DFT results

Ge_{Zn} in ordered ZnSe₀.₂₅S₀.₇₅ [No. 215] (ordered alloy) was studied in r2SCAN with HSE06 band edges, where its upper limit of the stable charge-state range equals 2 e and its lower end of the stable charge-state range equals 0.00 e. Pt on Y's site in rhombohedral YOF [R-3m] was studied in hybrid DFT (HSE06) (remark: a further charge may be stable; the carriers may be the host's own; a charge may not be stable), where its upper limit of the stable charge-state range equals 3 e. Pᵢ in zinc-blende CdTe [No. 216] was studied in r2SCAN+rVV10 with HSE06 band edges (remark: a lower state may be missing; a charge may not be stable), where its upper limit of the stable charge-state range equals 2 e. Ce on Al's site in Al7BN8 [Cm] (an ordered alloy, on the 4b site with 4 N neighbours at a mean 1.90 Å) was studied in r2SCAN with HSE06 band edges (remark: not checked against measurements), where its upper limit of the stable charge-state range equals 2 e. Within r2SCAN with HSE06 band edges, Cu on Mg's site in MgZn3Se4 [P-43m] (an ordered alloy) (remark: this method missed its lab check) is found to have an upper limit of the stable charge-state range of 1 e and a lower end of the stable charge-state range of -1 e. Within DD-RSH-CAM, Cd_{Bi} in rhombohedral Bi₂Te₃ (remark: this method missed its lab check) is found to have an upper limit of the stable charge-state range of 0.00 e and a lower end of the stable charge-state range of -1 e. Within DD-RSH-CAM, Pdᵢ in B₄C [No. 8] (remark: a lower state may be missing; a charge may not be stable; this method missed its lab check) is found to have an upper limit of the stable charge-state range of 2 e. Se_{O} in ordered Hf₀.₅Zr₀.₅O₂ [No. 65] (at the 4j Wyckoff position with 2 Hf and 1 Zr nearest neighbors at an average distance of 2.10 Å) was studied in r2SCAN with HSE06 band edges (remark: a further charge may be stable), where its upper limit of the stable charge-state range equals 6 e and its lower end of the stable charge-state range equals 0.00 e. H_{S} in stibnite S₃Sb₂ (at the 4c position, 3 × Sb at ⟨d⟩ = 2.75 Å) was studied in r2SCAN+rVV10 with HSE06 band edges (remark: a further charge may be stable; this method missed its lab check), where its upper limit of the stable charge-state range equals 1 e and its lower end of the stable charge-state range equals -1 e. Rh_{Zn} in zinc-blende SeZn was studied in r2SCAN with HSE06 band edges (remark: a charge may not be stable), where its upper limit of the stable charge-state range equals 2 e. Within hybrid DFT (HSE06), Agᵢ in ordered AlSb₀.₁₂₅As₀.₈₇₅ [No. 216] (ordered alloy) (remark: a lower state may be missing; this method missed its lab check) is found to have an upper limit of the stable charge-state range of 1 e and a lower end of the stable charge-state range of 0.00 e. Substitutional bismuth on the aluminum site in luzonite Ga<sub>3</sub>AlAs<sub>4</sub> [P-43m, No. 215] (ordered alloy) was studied in r2SCAN with HSE06 band edges, where its upper limit of the stable charge-state range equals 2 e and its lower end of the stable charge-state range equals 0.00 e. Ca_{Ti} in rhombohedral BaO₃Ti was studied in hybrid DFT (HSE06) (remark: a further charge may be stable), where its upper limit of the stable charge-state range equals 0.00 e and its lower end of the stable charge-state range equals -2 e. Ru_{Sc} in C-type O₃Sc₂ (site 8a, first coordination shell 6 × O, average site–O distance 2.12 Å) was studied in r2SCAN with HSE06 band edges (remark: a charge may not be stable; the carriers may be the host's own; a further charge may be stable), where its upper limit of the stable charge-state range equals 4 e. Within r2SCAN+rVV10 with HSE06 band edges, Ti_{Bi} in rhombohedral Bi₂Se₃ (remark: a further charge may be stable; this method missed its lab check) is found to have an upper limit of the stable charge-state range of 1 e and a lower end of the stable charge-state range of 0.00 e. Within r2SCAN+rVV10 with HSE06 band edges, I on Se's site in MgZnSe2 [P-4m2] (an ordered alloy) (remark: this method missed its lab check) is found to have an upper limit of the stable charge-state range of 1 e and a lower end of the stable charge-state range of 0.00 e. Within DD-RSH-CAM, Arᵢ in orthorhombic MoO₃ (remark: a lower state may be missing; the carriers may be the host's own; a further charge may be stable; this method missed its lab check) is found to have an upper limit of the stable charge-state range of 2 e. Sr_{Al} in ordered Ga₀.₁₂₅Al₀.₈₇₅N [No. 8] (ordered-alloy cell, site 2a, N coordination number 4, mean interatomic distance to these N atoms 1.90 Å) was studied in r2SCAN with HSE06 band edges (remark: a further charge may be stable; this method missed its lab check), where its upper limit of the stable charge-state range equals 0.00 e and its lower end of the stable charge-state range equals -1 e. I_{P} in ordered InAs₀.₂₅P₀.₇₅ [No. 215] (ordered alloy) was studied in DD-RSH-CAM (remark: a further charge may be stable), where its upper limit of the stable charge-state range equals 2 e and its lower end of the stable charge-state range equals 0.00 e. Re_{Al} in ordered Ga₀.₅Al₀.₅Sb [No. 115] (ordered alloy) was studied in r2SCAN+rVV10 with HSE06 band edges, where its upper limit of the stable charge-state range equals 1 e and its lower end of the stable charge-state range equals 0.00 e. Sc_{Zn} in ordered Mg₀.₅Zn₀.₅O [No. 26] (ordered alloy) was studied in DD-RSH-CAM (remark: a further charge may be stable; this method missed its lab check), where its upper limit of the stable charge-state range equals 1 e and its lower end of the stable charge-state range equals 0.00 e. Within r2SCAN with HSE06 band edges, vanadium (V, which isn't a vacancy) on Nb's site in ferroelectric LiNbO3 [R3c] (remark: the carriers may be the host's own; a charge may not be stable; a further charge may be stable; this method missed its lab check) is found to have an upper limit of the stable charge-state range of 4 e. Ti on Mo's site in free-standing monolayer MoS2 (2H) under 4% biaxial tension was studied in dielectric-dependent range-separated hybrid r2SCAN, where its largest stable q (signed) equals 0.00 e and its lowest accessible stable charge state q equals -1 e. Agᵢ in B1 PbS was studied in hybrid DFT (HSE06) (remark: a lower state may be missing; this method missed its lab check), where its upper limit of the stable charge-state range equals 1 e and its lower end of the stable charge-state range equals 0.00 e.